At the SCAN level, ordered EuIn0.5Al1.5 (space group No. 166) shows a maximum local spin moment of 6.647 μB.
According to SevenNet-l3i5 (machine-learned potential), SnZnO2 (space group No. 156) has a ΔE_f of -1.15 eV per atom.
According to DFT (PBE), rock-salt CdTe (space group Fm-3m) has a mean density of states in a window of roughly ±0.2 eV centred on E_F of 0.421 states/eV per atom and an average electron speed at the Fermi level of 5.739 10⁵ m/s.
According to DFT (PBE), an isolated sheet of Ge3Si3P4As2 (in-plane strain: +4%, biaxial) has an electron affinity (EA) of 3.97 eV.
At the HSE06 hybrid DFT level, zinc-blende aluminium phosphide (biaxially strained by -0.8% in the (111) plane) shows a calculated band gap of 2.32 eV. When unstrained AlP (F-43m) is measured, the band gap is 2.45 eV (300 K, indirect).
According to PBE+U, Li5FeF8 (space group No. 65) has a ΔE_f of -3.02 eV per atom.
According to r2SCAN meta-GGA, Cu2NiF5 (space group No. 15) has a net magnetic moment μ of 0.38 Bohr magnetons per atom.
At the DFT (PBE) level, InGa3PSb3 (space group No. 160) (lattice parameters set to InGa3AsSb3 values) (remark: doubtful) shows a mean density of states in a window of roughly ±0.2 eV centred on E_F of 0.032 states/eV per atom.